Relaxed structures from a DFT study of a neutral Te atom on Si's site in clean Si(001)-2×1

They can include metastable forms and reference structures, such as a clean host or a free molecule. Learned potentials proposed many of the starting structures, and made any amorphous part.

A slab (H32Si223Te), relaxed in r2SCAN+rVV10 with the first 64 atoms held:
256
Lattice="15.3748 0 0 0 15.3748 0 0 0 32.5" pbc="T T F"
H 1.133 1.922 6
H 2.711 1.922 6
H 4.977 1.922 6
H 6.554 1.922 6
H 8.82 1.922 6
H 10.398 1.922 6
H 12.664 1.922 6
H 14.242 1.922 6
H 1.133 5.766 6
H 2.711 5.766 6
H 4.977 5.766 6
H 6.554 5.766 6
H 8.82 5.766 6
H 10.398 5.766 6
H 12.664 5.766 6
H 14.242 5.766 6
H 1.133 9.609 6
H 2.711 9.609 6
H 4.977 9.609 6
H 6.554 9.609 6
H 8.82 9.609 6
H 10.398 9.609 6
H 12.664 9.609 6
H 14.242 9.609 6
H 1.133 13.453 6
H 2.711 13.453 6
H 4.977 13.453 6
H 6.554 13.453 6
H 8.82 13.453 6
H 10.398 13.453 6
H 12.664 13.453 6
H 14.242 13.453 6
Si 0 1.922 6.968
Si 3.844 1.922 6.968
Si 7.687 1.922 6.968
Si 11.531 1.922 6.968
Si 0 5.766 6.968
Si 3.844 5.766 6.968
Si 7.687 5.766 6.968
Si 11.531 5.766 6.968
Si 0 9.609 6.968
Si 3.844 9.609 6.968
Si 7.687 9.609 6.968
Si 11.531 9.609 6.968
Si 0 13.453 6.968
Si 3.844 13.453 6.968
Si 7.687 13.453 6.968
Si 11.531 13.453 6.968
Si 0 0 8.327
Si 3.844 0 8.327
Si 7.687 0 8.327
Si 11.531 0 8.327
Si 0 3.844 8.327
Si 3.844 3.844 8.327
Si 7.687 3.844 8.327
Si 11.531 3.844 8.327
Si 0 7.687 8.327
Si 3.844 7.687 8.327
Si 7.687 7.687 8.327
Si 11.531 7.687 8.327
Si 0 11.531 8.327
Si 3.844 11.531 8.327
Si 7.687 11.531 8.327
Si 11.531 11.531 8.327
Si 1.922 0 9.682
Si 5.766 0 9.688
Si 9.61 0 9.68
Si 13.453 0 9.687
Si 1.922 3.844 9.681
Si 5.766 3.844 9.688
Si 9.609 3.844 9.68
Si 13.453 3.844 9.688
Si 1.922 7.687 9.681
Si 5.766 7.687 9.688
Si 9.61 7.687 9.68
Si 13.453 7.687 9.688
Si 1.922 11.531 9.681
Si 5.766 11.531 9.687
Si 9.609 11.531 9.68
Si 13.452 11.531 9.687
Si 1.922 1.922 11.037
Si 5.767 1.922 11.049
Si 9.61 1.922 11.036
Si 13.452 1.922 11.049
Si 1.922 5.766 11.037
Si 5.766 5.766 11.049
Si 9.61 5.766 11.036
Si 13.452 5.766 11.049
Si 1.922 9.609 11.037
Si 5.767 9.609 11.048
Si 9.61 9.609 11.035
Si 13.452 9.609 11.049
Si 1.921 13.453 11.038
Si 5.767 13.453 11.049
Si 9.609 13.453 11.035
Si 13.451 13.453 11.048
Si 0.007 1.922 12.402
Si 3.838 1.922 12.401
Si 7.696 1.921 12.401
Si 11.523 1.922 12.402
Si 0.006 5.766 12.401
Si 3.837 5.766 12.401
Si 7.696 5.766 12.402
Si 11.523 5.765 12.402
Si 0.007 9.609 12.401
Si 3.838 9.61 12.4
Si 7.696 9.609 12.401
Si 11.523 9.61 12.402
Si 0.004 13.452 12.4
Si 3.838 13.453 12.401
Si 7.696 13.453 12.401
Si 11.522 13.453 12.401
Si 0.006 -0.001 13.759
Si 3.833 0 13.76
Si 7.699 -0.001 13.761
Si 11.515 0 13.76
Si 0.012 3.844 13.761
Si 3.837 3.845 13.761
Si 7.706 3.843 13.76
Si 11.523 3.843 13.761
Si 0.006 7.688 13.76
Si 3.83 7.688 13.759
Si 7.698 7.688 13.761
Si 11.514 7.688 13.76
Si 0.009 11.531 13.76
Si 3.837 11.531 13.76
Si 7.705 11.531 13.76
Si 11.52 11.531 13.761
Si 5.766 0 15.097
Si 9.606 -0.001 15.147
Si 1.925 3.843 15.141
Si 5.774 3.844 15.094
Si 9.614 3.842 15.147
Si 13.455 3.843 15.098
Si 1.918 7.689 15.14
Si 5.763 7.69 15.095
Si 9.605 7.688 15.147
Si 13.445 7.687 15.095
Si 1.923 11.535 15.137
Si 5.773 11.533 15.094
Si 9.613 11.532 15.148
Si 13.451 11.528 15.099
Si 1.919 15.372 15.137
Si 13.447 15.373 15.094
Si 5.774 1.924 16.445
Si 13.452 1.919 16.444
Si 5.771 5.767 16.441
Si 13.449 5.768 16.445
Si 5.769 9.612 16.444
Si 5.772 13.452 16.445
Si 13.452 13.452 16.444
Si 1.92 1.918 16.504
Si 9.614 1.92 16.518
Si 1.92 5.767 16.509
Si 9.613 5.765 16.515
Si 1.911 9.615 16.503
Si 9.608 9.609 16.518
Si 13.44 9.604 16.45
Si 1.926 13.454 16.509
Si 9.611 13.453 16.518
Si 3.88 1.913 17.824
Si 7.658 1.918 17.846
Si 11.571 1.913 17.844
Si 15.341 1.914 17.831
Si 3.883 5.767 17.828
Si 7.656 5.767 17.84
Si 11.565 5.766 17.847
Si 15.337 5.765 17.833
Si 3.871 9.631 17.818
Si 7.652 9.615 17.845
Si 15.331 9.609 17.833
Si 3.885 13.458 17.835
Si 7.654 13.454 17.844
Si 11.569 13.451 17.842
Si 15.342 13.451 17.829
Si 11.556 9.604 17.855
Si 3.934 0.003 19.197
Si 3.867 3.836 19.175
Si 7.632 3.848 19.201
Si 11.579 3.84 19.196
Si 15.3 3.838 19.183
Si 3.894 7.706 19.162
Si 7.658 7.688 19.199
Si 11.582 7.678 19.224
Si 15.324 7.687 19.189
Si 3.872 11.539 19.195
Si 7.617 11.535 19.209
Si 11.563 11.531 19.205
Si 15.296 11.531 19.189
Si 7.667 15.373 19.208
Si 11.609 15.367 19.208
Si 15.353 15.367 19.19
Si 1.895 3.833 20.43
Si 1.934 7.695 20.423
Si 1.89 11.534 20.437
Si 1.961 15.371 20.435
Si 9.605 3.808 20.458
Si 9.606 7.707 20.502
Si 9.589 11.556 20.46
Si 9.641 15.364 20.465
Si 5.733 3.803 20.635
Si 5.769 7.742 20.619
Si 5.805 0.007 20.673
Si 13.44 3.831 20.662
Si 13.47 7.679 20.672
Si 13.43 11.533 20.662
Si 5.732 11.552 20.666
Si 13.497 15.359 20.659
Si 9.752 5.73 21.747
Si 1.896 5.767 21.74
Si 1.944 1.917 21.768
Si 9.651 1.903 21.793
Si 1.916 9.609 21.762
Si 9.611 9.646 21.8
Si 1.929 13.453 21.773
Si 9.617 13.458 21.805
Si 5.541 5.788 21.902
Si 13.485 1.905 22.049
Si 5.791 1.92 22.093
Si 13.461 5.748 22.061
Si 5.743 9.629 22.064
Si 13.456 9.611 22.057
Si 13.464 13.444 22.068
Si 5.773 13.466 22.079
Si 3.751 1.818 23.319
Si 11.476 1.789 23.287
Si 0.129 2.019 23.299
Si 7.846 1.976 23.305
Si 0.109 5.655 23.303
Si 3.666 5.891 23.319
Si 3.719 9.511 23.308
Si 11.441 9.534 23.321
Si 0.105 9.714 23.31
Si 7.756 9.852 23.313
Si 0.116 13.345 23.311
Si 7.798 13.361 23.326
Si 11.446 13.546 23.318
Si 3.741 13.568 23.315
Te 7.735 5.711 23.415
Si 11.464 5.818 23.358
Si 8.917 7.999 23.901
Si 2.845 3.835 24.046
Si 0.988 7.687 24.039
Si 2.854 11.544 24.046
Si 10.535 11.547 24.021
Si 8.733 15.348 23.996
Si 1.002 15.369 24.047
Si 10.628 3.776 24.06
Si 3.222 0.004 24.773
Si 0.626 3.838 24.758
Si 3.207 7.707 24.785
Si 11.014 7.699 24.805
Si 0.634 11.529 24.763
Si 8.328 11.587 24.81
Si 10.935 15.368 24.756
Si 8.468 3.579 24.976

A slab (H32Si223Te), relaxed in r2SCAN+rVV10 with the first 64 atoms held:
256
Lattice="15.3748 0 0 0 15.3748 0 0 0 32.5" pbc="T T F"
H 1.133 1.922 6
H 2.711 1.922 6
H 4.977 1.922 6
H 6.554 1.922 6
H 8.82 1.922 6
H 10.398 1.922 6
H 12.664 1.922 6
H 14.242 1.922 6
H 1.133 5.766 6
H 2.711 5.766 6
H 4.977 5.766 6
H 6.554 5.766 6
H 8.82 5.766 6
H 10.398 5.766 6
H 12.664 5.766 6
H 14.242 5.766 6
H 1.133 9.609 6
H 2.711 9.609 6
H 4.977 9.609 6
H 6.554 9.609 6
H 8.82 9.609 6
H 10.398 9.609 6
H 12.664 9.609 6
H 14.242 9.609 6
H 1.133 13.453 6
H 2.711 13.453 6
H 4.977 13.453 6
H 6.554 13.453 6
H 8.82 13.453 6
H 10.398 13.453 6
H 12.664 13.453 6
H 14.242 13.453 6
Si 0 1.922 6.968
Si 3.844 1.922 6.968
Si 7.687 1.922 6.968
Si 11.531 1.922 6.968
Si 0 5.766 6.968
Si 3.844 5.766 6.968
Si 7.687 5.766 6.968
Si 11.531 5.766 6.968
Si 0 9.609 6.968
Si 3.844 9.609 6.968
Si 7.687 9.609 6.968
Si 11.531 9.609 6.968
Si 0 13.453 6.968
Si 3.844 13.453 6.968
Si 7.687 13.453 6.968
Si 11.531 13.453 6.968
Si 0 0 8.327
Si 3.844 0 8.327
Si 7.687 0 8.327
Si 11.531 0 8.327
Si 0 3.844 8.327
Si 3.844 3.844 8.327
Si 7.687 3.844 8.327
Si 11.531 3.844 8.327
Si 0 7.687 8.327
Si 3.844 7.687 8.327
Si 7.687 7.687 8.327
Si 11.531 7.687 8.327
Si 0 11.531 8.327
Si 3.844 11.531 8.327
Si 7.687 11.531 8.327
Si 11.531 11.531 8.327
Si 1.922 0 9.68
Si 5.765 0 9.688
Si 9.609 0 9.681
Si 13.453 0 9.688
Si 1.922 3.844 9.681
Si 5.766 3.844 9.688
Si 9.609 3.844 9.681
Si 13.453 3.844 9.688
Si 1.922 7.688 9.681
Si 5.766 7.688 9.688
Si 9.609 7.688 9.681
Si 13.453 7.688 9.688
Si 1.922 11.531 9.681
Si 5.766 11.531 9.688
Si 9.609 11.531 9.68
Si 13.453 11.531 9.688
Si 1.921 1.922 11.036
Si 5.765 1.922 11.049
Si 9.61 1.922 11.036
Si 13.453 1.922 11.05
Si 1.921 5.766 11.036
Si 5.766 5.766 11.049
Si 9.61 5.765 11.036
Si 13.453 5.766 11.049
Si 1.921 9.609 11.036
Si 5.766 9.609 11.049
Si 9.61 9.61 11.036
Si 13.453 9.609 11.05
Si 1.922 13.453 11.036
Si 5.766 13.453 11.049
Si 9.609 13.453 11.036
Si 13.453 13.453 11.048
Si 0.008 1.921 12.402
Si 3.835 1.921 12.401
Si 7.696 1.921 12.401
Si 11.523 1.922 12.402
Si 0.007 5.765 12.402
Si 3.835 5.766 12.401
Si 7.696 5.765 12.401
Si 11.524 5.766 12.402
Si 0.008 9.61 12.402
Si 3.836 9.61 12.401
Si 7.696 9.61 12.401
Si 11.523 9.61 12.402
Si 0.007 13.453 12.4
Si 3.836 13.453 12.401
Si 7.695 13.452 12.401
Si 11.524 13.453 12.4
Si 0.012 -0.001 13.761
Si 3.833 0 13.761
Si 7.702 -0.001 13.76
Si 11.522 -0.001 13.76
Si 0.008 3.843 13.761
Si 3.827 3.844 13.758
Si 7.698 3.843 13.76
Si 11.518 3.844 13.761
Si 0.013 7.687 13.761
Si 3.833 7.688 13.76
Si 7.704 7.687 13.758
Si 11.523 7.688 13.761
Si 0.01 11.532 13.76
Si 3.829 11.532 13.76
Si 7.698 11.531 13.761
Si 11.519 11.532 13.761
Si 1.918 3.843 15.145
Si 5.761 3.84 15.09
Si 9.607 3.842 15.145
Si 13.45 3.843 15.097
Si 1.924 7.689 15.145
Si 5.77 7.691 15.09
Si 9.614 7.689 15.145
Si 13.456 7.688 15.097
Si 1.919 11.535 15.144
Si 5.762 11.534 15.094
Si 9.608 11.535 15.144
Si 13.452 11.533 15.096
Si 1.923 15.37 15.144
Si 5.769 15.371 15.094
Si 9.612 15.371 15.144
Si 13.454 15.373 15.096
Si 5.763 1.921 16.441
Si 13.448 1.92 16.444
Si 5.766 5.766 16.432
Si 13.453 5.766 16.444
Si 5.768 9.61 16.441
Si 13.458 9.611 16.444
Si 5.766 13.453 16.449
Si 13.453 13.453 16.448
Si 1.911 1.918 16.511
Si 9.614 1.918 16.512
Si 1.915 5.766 16.514
Si 9.617 5.765 16.514
Si 1.917 9.613 16.512
Si 9.62 9.613 16.511
Si 1.922 13.453 16.519
Si 9.609 13.453 16.519
Si 3.874 1.901 17.828
Si 7.651 1.903 17.83
Si 11.567 1.919 17.844
Si 15.33 1.914 17.839
Si 3.884 5.766 17.826
Si 7.647 5.765 17.826
Si 11.571 5.763 17.843
Si 15.335 5.768 17.844
Si 3.88 9.628 17.83
Si 7.657 9.63 17.828
Si 11.576 9.617 17.839
Si 15.339 9.612 17.845
Si 3.881 13.453 17.843
Si 7.65 13.452 17.843
Si 11.568 13.453 17.842
Si 15.338 13.453 17.842
Si 3.864 3.837 19.172
Si 7.689 3.838 19.174
Si 11.597 3.841 19.205
Si 15.318 3.839 19.189
Si 3.842 7.693 19.175
Si 7.667 7.694 19.172
Si 11.588 7.692 19.189
Si 15.309 7.69 19.206
Si 3.914 11.535 19.208
Si 7.659 11.535 19.209
Si 11.602 11.534 19.206
Si 15.339 11.534 19.203
Si 3.872 15.371 19.21
Si 7.617 15.37 19.209
Si 11.566 15.372 19.203
Si 15.304 15.372 19.206
Si 1.911 3.826 20.447
Si 9.62 7.705 20.447
Si 9.632 3.825 20.474
Si 1.899 7.706 20.475
Si 1.942 11.537 20.453
Si 9.634 11.536 20.463
Si 1.897 15.37 20.462
Si 9.59 15.369 20.453
Si 5.781 3.655 20.553
Si 5.751 7.877 20.553
Si 13.469 3.84 20.677
Si 13.437 7.691 20.676
Si 5.793 11.546 20.672
Si 13.476 11.537 20.671
Si 5.738 15.36 20.672
Si 13.429 15.369 20.671
Si 1.861 5.753 21.748
Si 9.67 5.778 21.747
Si 1.905 1.919 21.785
Si 9.611 1.903 21.796
Si 1.919 9.629 21.796
Si 9.626 9.613 21.786
Si 1.922 13.45 21.79
Si 9.608 13.456 21.79
Si 5.756 1.88 22.121
Si 13.452 1.914 22.07
Si 13.452 5.766 22.071
Si 13.453 9.617 22.07
Si 5.774 9.652 22.121
Si 5.765 13.453 22.09
Si 13.452 13.453 22.078
Te 5.765 5.765 22.16
Si 0.102 1.814 23.312
Si 7.81 1.806 23.327
Si 3.701 2.021 23.316
Si 11.43 2.001 23.316
Si 11.436 5.682 23.324
Si 0.094 5.848 23.324
Si 0.101 9.531 23.316
Si 7.83 9.509 23.316
Si 3.721 9.725 23.327
Si 11.429 9.718 23.313
Si 3.735 13.338 23.32
Si 11.423 13.358 23.317
Si 0.108 13.548 23.317
Si 7.796 13.567 23.319
Si 3.438 5.608 23.474
Si 8.093 5.922 23.472
Si 8.675 11.546 24.033
Si 2.856 15.359 24.033
Si 0.946 3.828 24.092
Si 8.716 3.79 24.117
Si 2.816 7.741 24.119
Si 10.585 7.703 24.092
Si 0.992 11.537 24.055
Si 10.538 15.369 24.055
Si 0.587 7.699 24.75
Si 10.888 11.536 24.747
Si 0.643 15.37 24.746
Si 10.944 3.832 24.752
Si 3.214 11.537 24.789
Si 8.316 15.368 24.788
Si 3.167 3.75 24.895
Si 8.363 7.78 24.895

A slab (H32Si223Te), relaxed in r2SCAN+rVV10 with the first 64 atoms held:
256
Lattice="15.3748 0 0 0 15.3748 0 0 0 32.5" pbc="T T F"
H 1.133 1.922 6
H 2.711 1.922 6
H 4.977 1.922 6
H 6.554 1.922 6
H 8.82 1.922 6
H 10.398 1.922 6
H 12.664 1.922 6
H 14.242 1.922 6
H 1.133 5.766 6
H 2.711 5.766 6
H 4.977 5.766 6
H 6.554 5.766 6
H 8.82 5.766 6
H 10.398 5.766 6
H 12.664 5.766 6
H 14.242 5.766 6
H 1.133 9.609 6
H 2.711 9.609 6
H 4.977 9.609 6
H 6.554 9.609 6
H 8.82 9.609 6
H 10.398 9.609 6
H 12.664 9.609 6
H 14.242 9.609 6
H 1.133 13.453 6
H 2.711 13.453 6
H 4.977 13.453 6
H 6.554 13.453 6
H 8.82 13.453 6
H 10.398 13.453 6
H 12.664 13.453 6
H 14.242 13.453 6
Si 0 1.922 6.968
Si 3.844 1.922 6.968
Si 7.687 1.922 6.968
Si 11.531 1.922 6.968
Si 0 5.766 6.968
Si 3.844 5.766 6.968
Si 7.687 5.766 6.968
Si 11.531 5.766 6.968
Si 0 9.609 6.968
Si 3.844 9.609 6.968
Si 7.687 9.609 6.968
Si 11.531 9.609 6.968
Si 0 13.453 6.968
Si 3.844 13.453 6.968
Si 7.687 13.453 6.968
Si 11.531 13.453 6.968
Si 0 0 8.327
Si 3.844 0 8.327
Si 7.687 0 8.327
Si 11.531 0 8.327
Si 0 3.844 8.327
Si 3.844 3.844 8.327
Si 7.687 3.844 8.327
Si 11.531 3.844 8.327
Si 0 7.687 8.327
Si 3.844 7.687 8.327
Si 7.687 7.687 8.327
Si 11.531 7.687 8.327
Si 0 11.531 8.327
Si 3.844 11.531 8.327
Si 7.687 11.531 8.327
Si 11.531 11.531 8.327
Si 1.922 0 9.681
Si 5.766 0 9.688
Si 9.609 0 9.68
Si 13.453 0 9.688
Si 1.922 3.844 9.681
Si 5.766 3.844 9.688
Si 9.609 3.844 9.681
Si 13.453 3.844 9.688
Si 1.922 7.688 9.681
Si 5.766 7.688 9.688
Si 9.61 7.688 9.681
Si 13.453 7.688 9.688
Si 1.922 11.531 9.681
Si 5.765 11.531 9.688
Si 9.609 11.531 9.681
Si 13.453 11.531 9.688
Si 1.921 1.922 11.036
Si 5.766 1.922 11.049
Si 9.61 1.922 11.036
Si 13.453 1.922 11.05
Si 1.921 5.765 11.036
Si 5.766 5.766 11.049
Si 9.61 5.766 11.036
Si 13.453 5.765 11.049
Si 1.921 9.61 11.036
Si 5.766 9.609 11.049
Si 9.61 9.609 11.036
Si 13.453 9.609 11.05
Si 1.922 13.453 11.036
Si 5.766 13.453 11.049
Si 9.609 13.453 11.036
Si 13.453 13.453 11.048
Si 0.008 1.921 12.402
Si 3.836 1.921 12.401
Si 7.696 1.92 12.401
Si 11.524 1.921 12.402
Si 0.008 5.765 12.402
Si 3.836 5.766 12.401
Si 7.696 5.766 12.401
Si 11.524 5.766 12.402
Si 0.008 9.61 12.402
Si 3.836 9.611 12.401
Si 7.695 9.61 12.401
Si 11.523 9.61 12.403
Si 0.008 13.452 12.4
Si 3.836 13.453 12.401
Si 7.695 13.453 12.401
Si 11.524 13.453 12.4
Si 3.829 0 13.76
Si 7.698 -0.001 13.761
Si 11.519 -0.001 13.761
Si 0.014 3.843 13.761
Si 3.833 3.843 13.759
Si 7.704 3.843 13.758
Si 11.524 3.844 13.761
Si 0.008 7.687 13.761
Si 3.827 7.688 13.758
Si 7.698 7.688 13.759
Si 11.518 7.688 13.761
Si 0.012 11.532 13.761
Si 3.833 11.532 13.761
Si 7.702 11.531 13.76
Si 11.522 11.533 13.76
Si 0.01 15.373 13.761
Si 1.925 3.842 15.145
Si 5.77 3.84 15.09
Si 9.613 3.842 15.145
Si 13.457 3.842 15.097
Si 1.918 7.689 15.145
Si 5.761 7.691 15.089
Si 9.606 7.689 15.145
Si 13.45 7.688 15.097
Si 1.923 11.536 15.144
Si 5.769 11.535 15.094
Si 9.612 11.535 15.144
Si 13.454 11.533 15.096
Si 1.92 15.371 15.145
Si 5.762 15.372 15.095
Si 9.608 15.37 15.144
Si 13.452 15.372 15.096
Si 5.768 1.921 16.442
Si 13.458 1.919 16.444
Si 5.766 5.766 16.431
Si 13.453 5.765 16.443
Si 5.764 9.61 16.441
Si 13.448 9.611 16.444
Si 5.766 13.453 16.448
Si 13.453 13.453 16.447
Si 1.917 1.919 16.513
Si 9.621 1.918 16.511
Si 1.914 5.765 16.513
Si 9.617 5.766 16.513
Si 1.911 9.613 16.511
Si 9.615 9.613 16.512
Si 1.921 13.453 16.52
Si 9.61 13.453 16.52
Si 3.88 1.903 17.831
Si 7.658 1.902 17.828
Si 11.576 1.913 17.839
Si 15.34 1.919 17.845
Si 3.884 5.765 17.825
Si 7.647 5.767 17.825
Si 11.572 5.767 17.843
Si 15.335 5.764 17.843
Si 3.874 9.63 17.828
Si 7.651 9.628 17.83
Si 11.567 9.611 17.844
Si 15.33 9.618 17.839
Si 3.882 13.453 17.843
Si 7.65 13.453 17.843
Si 11.568 13.453 17.842
Si 15.338 13.454 17.842
Si 3.843 3.839 19.175
Si 7.668 3.838 19.172
Si 11.588 3.839 19.189
Si 15.308 3.842 19.205
Si 3.863 7.694 19.172
Si 7.688 7.693 19.175
Si 11.598 7.689 19.205
Si 15.318 7.692 19.188
Si 3.872 11.535 19.21
Si 7.618 11.536 19.209
Si 11.567 11.533 19.202
Si 15.303 11.535 19.205
Si 3.913 15.37 19.21
Si 7.659 15.371 19.21
Si 11.603 15.371 19.206
Si 15.34 15.373 19.203
Si 9.621 3.825 20.448
Si 1.91 7.706 20.447
Si 1.898 3.827 20.472
Si 9.633 7.704 20.472
Si 1.897 11.537 20.461
Si 9.59 11.537 20.454
Si 1.941 15.37 20.455
Si 9.635 15.369 20.461
Si 5.752 3.657 20.554
Si 5.779 7.876 20.553
Si 13.437 3.84 20.676
Si 13.47 7.69 20.676
Si 5.739 11.545 20.673
Si 13.429 11.537 20.671
Si 5.793 15.36 20.673
Si 13.478 15.369 20.671
Si 1.859 5.778 21.748
Si 9.672 5.753 21.748
Si 1.92 1.906 21.795
Si 9.625 1.916 21.784
Si 1.906 9.614 21.783
Si 9.612 9.626 21.794
Si 1.923 13.455 21.793
Si 9.609 13.45 21.792
Si 5.776 1.881 22.122
Si 13.454 1.914 22.069
Si 13.454 5.765 22.072
Si 13.453 9.617 22.068
Si 5.756 9.651 22.122
Si 5.766 13.452 22.093
Si 13.453 13.453 22.077
Te 5.766 5.766 22.163
Si 3.721 1.81 23.328
Si 11.429 1.817 23.31
Si 0.102 2.002 23.313
Si 7.832 2.019 23.319
Si 0.093 5.678 23.325
Si 11.439 5.851 23.325
Si 3.699 9.512 23.318
Si 11.431 9.53 23.312
Si 0.102 9.715 23.31
Si 7.812 9.722 23.328
Si 7.798 13.338 23.323
Si 0.107 13.354 23.317
Si 3.735 13.567 23.323
Si 11.426 13.553 23.318
Si 8.097 5.606 23.475
Si 3.434 5.925 23.473
Si 2.85 11.549 24.035
Si 8.681 15.357 24.036
Si 2.81 3.792 24.119
Si 10.589 3.831 24.098
Si 0.943 7.699 24.093
Si 8.723 7.739 24.119
Si 10.545 11.539 24.052
Si 0.991 15.367 24.05
Si 10.894 0 24.749
Si 0.636 11.532 24.75
Si 0.581 3.829 24.757
Si 10.952 7.703 24.755
Si 8.326 11.534 24.786
Si 3.21 15.372 24.786
Si 8.366 3.748 24.898
Si 3.164 7.783 24.896
